Computed values

RPBE on rescaled rev-vdW-DF2 geometries run on F in place of one Mo atom 4.6 Å below the Mo(100) surface, F relaxes off the site (remark: the same calculation in rev-vdW-DF2 missed its lab check on pure metals) finished: substitution energy of F for Mo (F referenced to gas-phase HF minus ½ H2, Mo to solid Mo) = 4.42 eV
RPBE on rescaled rev-vdW-DF2 geometries run on Ni/Si-terminated NiSi(111) with one Ni atom 1.7 Å below the surface replaced by Ru, indexed with b < a < c (remark: the same calculation in rev-vdW-DF2 missed its lab check on pure metals) finished: Ru-for-Ni substitutional energy E_subst (reference states: pure solid Ru, pure ferromagnetic solid Ni) = -0.22 eV, segregation energy ΔE_seg referenced to a like site 4.0 Å beneath the surface (negative values favour this site) = -0.22 eV
rev-vdW-DF2 run on one Ag atom filling a monovacancy 1.2 Å beneath the Rh(110) surface (remark: this method missed its lab check on pure metals) finished: substitutional energy of Ag at the Rh site (μ_Ag and μ_Rh from the pure solids) = 0.82 eV, segregation energy ΔE_seg referenced to a like site 5.2 Å beneath the surface (negative values favour this site) = -0.27 eV
rev-vdW-DF2 run on Si-terminated (112) slab of tetragonal MoSi2 with Nb substituted at one Si site 2.5 Å below the surface (remark: this method missed its lab check on pure metals) finished: substitutional energy of Nb at the Si site (μ_Nb and μ_Si from the pure solids) = 1.27 eV, segregation energy ΔE_seg referenced to a like site 4.4 Å beneath the surface (negative values favour this site) = -0.28 eV
rev-vdW-DF2 run on substitutional N atom in the top layer of Al(111), nitrogen relaxes away from the ideal site (remark: this method missed its lab check on pure metals; in this small cell a structure with slid planes lies lower) finished: substitutional impurity formation energy (μ_N set by gaseous NH3 minus 3/2 H2, μ_Al by bulk solid Al) = 0.76 eV, segregation energy ΔE_seg referenced to a like site 4.7 Å beneath the surface (negative values favour this site) = -0.04 eV
RPBE on rescaled rev-vdW-DF2 geometries run on Si-terminated C54-TiSi2(111) with one outermost-layer Si atom replaced by Hf, lattice parameters a < b < c, Hf moves off the lattice site on relaxation (remark: the same calculation in rev-vdW-DF2 missed its lab check on pure metals; the clean surface is partly reconstructed) finished: substitutional energy of Hf at the Si site (μ_Hf and μ_Si from the pure solids) = 1.08 eV, segregation energy ΔE_seg referenced to a like site 4.4 Å beneath the surface (negative values favour this site) = -0.13 eV
RPBE on rescaled rev-vdW-DF2 geometries run on Co/Si-terminated CoSi(100) with one Co atom 0.9 Å below the surface replaced by W (remark: the same calculation in rev-vdW-DF2 missed its lab check on pure metals; the clean slab may be magnetic) finished: W-for-Co substitutional energy E_subst (reference states: pure solid W, pure ferromagnetic solid Co) = 1.50 eV
RPBE on rescaled rev-vdW-DF2 geometries run on Al-terminated RuAl(100) slab with B substituted at one Al site 5.8 Å below the surface (remark: the same calculation in rev-vdW-DF2 missed its lab check on pure metals) finished: substitutional impurity formation energy (μ_B set by gaseous BH3 minus 3/2 H2, μ_Al by bulk solid Al) = 1.28 eV
BEEF-vdW on rescaled rev-vdW-DF2 geometries run on Si-terminated PtSi(011) slab with Hf substituted at one Si site 3.1 Å below the surface, indexed with b < a < c (remark: the same calculation in rev-vdW-DF2 missed its lab check on pure metals) finished: substitutional energy of Hf at the Si site (μ_Hf and μ_Si from the pure solids) = -0.28 eV, segregation energy ΔE_seg referenced to a like site 5.1 Å beneath the surface (negative values favour this site) = -0.49 eV
RPBE on r2SCAN geometries run on Rh at an Ni site in a-Ni50Ta50, mean value over the sites sampled (remark: not checked against measurements; a learned potential made the glass; only 2 sites gave a value) finished: substitutional energy with respect to bulk rhodium and bulk nickel = -0.28 eV
BEEF-vdW on rescaled rev-vdW-DF2 geometries run on one S atom filling a monovacancy 2.2 Å beneath the Ta(110) surface (remark: the same calculation in rev-vdW-DF2 missed its lab check on pure metals) finished: energy to replace one tantalum atom with sulfur, using gaseous H2S minus H2 as the source and solid tantalum as the sink = 0.31 eV, segregation energy ΔE_seg referenced to a like site 4.6 Å beneath the surface (negative values favour this site) = -0.10 eV
r2SCAN+rVV10 on rescaled rev-vdW-DF2 geometries run on one bromine atom incorporated on the molybdenum sublattice of Mo3Si at 2.4 Å below the silicon-terminated (110) face (remark: the same calculation in rev-vdW-DF2 missed its lab check on pure metals; metastable, as a structure with a displaced host atom lies over 1 eV lower) finished: substitution energy of Br for Mo (Br referenced to gas-phase HBr minus ½ H2, Mo to solid Mo) = 5.23 eV, segregation energy ΔE_seg referenced to a like site 4.1 Å beneath the surface (negative values favour this site) = 0.13 eV
BEEF-vdW on rescaled rev-vdW-DF2 geometries run on one zinc atom incorporated on the niobium sublattice of NbSi2 at 3.3 Å below the silicon-terminated (10-12) face (remark: the same calculation in rev-vdW-DF2 missed its lab check on pure metals) finished: substitutional energy of Zn at the Nb site (μ_Zn and μ_Nb from the pure solids) = 3.21 eV, segregation energy ΔE_seg referenced to a like site 4.1 Å beneath the surface (negative values favour this site) = -0.48 eV
BEEF-vdW on rescaled rev-vdW-DF2 geometries run on F_Al in RhAl(110) (top surface layer, Al/Rh-terminated), fluorine relaxes away from the ideal site (remark: the same calculation in rev-vdW-DF2 missed its lab check on pure metals; metastable, as the impurity lies over 1 eV lower away from the site) finished: substitution energy of F for Al (F referenced to gas-phase HF minus ½ H2, Al to solid Al) = 2.55 eV, segregation energy ΔE_seg referenced to a like site 4.3 Å beneath the surface (negative values favour this site) = -2.25 eV
r2SCAN+rVV10 on rescaled rev-vdW-DF2 geometries run on one Br atom filling a monovacancy 1.8 Å beneath the Cu(100) surface (remark: the same calculation in rev-vdW-DF2 missed its lab check on pure metals; metastable, as the impurity lies over 1 eV lower away from the site) finished: substitution energy of Br for Cu (Br referenced to gas-phase HBr minus ½ H2, Cu to solid Cu) = 2.58 eV, segregation energy ΔE_seg referenced to a like site 5.4 Å beneath the surface (negative values favour this site) = 0.11 eV
rev-vdW-DF2 run on F in place of one Ti atom 1.1 Å below the Si/Ti-terminated Ti5Si3(0001) surface, F relaxes off the site (remark: this method missed its lab check on pure metals; a whole plane shifted sideways, so it may depend on the slab's size; metastable, as the impurity lies over 1 eV lower away from the site) finished: substitution energy of F for Ti (F referenced to gas-phase HF minus ½ H2, Ti to solid Ti) = 1.25 eV, segregation energy ΔE_seg referenced to a like site 3.8 Å beneath the surface (negative values favour this site) = -2.16 eV